Computed values

With optB88-vdW, we obtain for a neutral Si monovacancy (VSi) (next to 3 Zn) in hexagonal CuLa$_2$Si$_2$Zn in P$\bar{6}$m2 (24-site supercell, all Δμ = 0 relative to the elemental phases) (remark: doubtful: it includes the strain energy of another functional's geometry) a formation enthalpy of 2.3 eV.